Simulation summary

When a monoclinic tantalum(II) oxide(101) slab in C2/m, #12 is calculated with DFT-r2SCAN, the work function is 3.44 eV.

We ran DFT-r2SCAN on a tetragonal NbMo2O6(110) slab in P42/mnm, #136 and found that its work function is 4.98 eV.

When a tetragonal Ni3CuZn4(112) slab in I4/mmm, #139 (without spin polarization) is calculated with DFT-r2SCAN, the work function is 4.55 eV.

When an orthorhombic TaFeCo(121) slab in Imma, #74 is calculated with DFT-r2SCAN, the work function is 4.44 eV.

We ran DFT-r2SCAN on a hexagonal BaPd5(21-30) slab in P6/mmm, #191 and found that its work function is 3.60 eV.

When a ZrAl3-type MnPd3(116) slab is calculated with DFT-r2SCAN, the work function is 4.65 eV.

When a tetragonal ZrAl2Si(112) slab in I4/mmm, #139 is calculated with DFT-r2SCAN, the work function is 4.25 eV.

When an orthorhombic HfVP(101) slab in Pnma, #62 is calculated with DFT-r2SCAN, the work function is 3.66 eV.

When a cubic TlPb7(110) slab in Fm-3m, #225 is calculated with DFT-r2SCAN, the work function is 3.77 eV.

When an orthorhombic CaAu(150) slab in Cmcm, #63 is calculated with DFT-r2SCAN, the work function is 2.95 eV.

When a trigonal Hf2N2Te(10-11) slab in P-3m1, #164 is calculated with DFT-PBEsol, the work function is 4.37 eV.

We ran DFT-r2SCAN on an orthorhombic VCoNi2(010) slab in Cmcm, #63 and found that its work function is 4.87 eV.

When a monoclinic PdPtSb2Se2(100) slab in P21, #4 is calculated with r2SCAN+rVV10, the work function is 4.98 eV.

We ran r2SCAN+rVV10 on a tetragonal Sc4ZrN5(001) slab in I4/m, #87 and found that its work function is 2.42 eV.

We ran DFT-r2SCAN on a tetragonal Ta4FeSiB2(211) slab in I4/mcm, #140 and found that its work function is 4.43 eV.

When a rhombohedral K3Pd8Hg(11-20) slab in R3m, #160 is calculated with r2SCAN+rVV10, the work function is 3.49 eV.

We ran DFT-r2SCAN on an orthorhombic CaTi4SiN3(010) slab in Cmcm, #63 and found that its work function is 2.60 eV.

We ran DFT-r2SCAN on the (001) surface of CrPt2 in I4/mmm and found that its work function is 5.03 eV.

We ran DFT-r2SCAN on the (101) surface of ZrSb2 in P4/nmm and found that its work function is 4.67 eV.

We ran DFT-r2SCAN on a tetragonal elemental sodium(001) slab in P42/mnm, #136 and found that its work function is 2.71 eV. When Na (Im-3m) is measured, the work function is 2.75 eV (very pure sample).

When the (113) surface of TiAl2Ge in P42/mmc is calculated with DFT-r2SCAN, the work function is 4.07 eV.

When a cubic LaCuO3(201) slab in Im-3, #204 is calculated with DFT-r2SCAN, the work function is 5.42 eV.

When the (0001) surface of Pd8InB in P-3m1 is calculated with DFT-PBEsol, the work function is 4.96 eV.

We ran DFT-r2SCAN on an orthorhombic Zr2NbGe2(121) slab in Immm, #71 and found that its work function is 3.95 eV.

We ran DFT-r2SCAN on a monoclinic ScAg3Hg2(31-1) slab in P21/m, #11 and found that its work function is 4.17 eV.

We ran DFT-r2SCAN on the (01-11) surface of Co2Al2Ge in P-3m1 (no spin) and found that its work function is 4.51 eV.

When the (221) surface of Zr2VSi2 in P4/mbm is calculated with DFT-r2SCAN, the work function is 3.95 eV.

When a trigonal NaLa2S3(0001) slab in P-3m1, #164 is calculated with DFT-r2SCAN, the work function is 1.65 eV.

We ran DFT-r2SCAN on an orthorhombic ZnSi2N2(100) slab in Cmc21, #36 and found that its work function is 3.95 eV.

We ran DFT-r2SCAN on a tetragonal Mg3Rh2Pd2Bi(001) slab in P4/nmm, #129 and found that its work function is 4.08 eV.

When an orthorhombic CaPtSn2(103) slab in Immm, #71 is calculated with DFT-r2SCAN, the work function is 3.84 eV.

When an orthorhombic Sc2SbS(102) slab in Pnma, #62 is calculated with DFT-r2SCAN, the work function is 3.48 eV.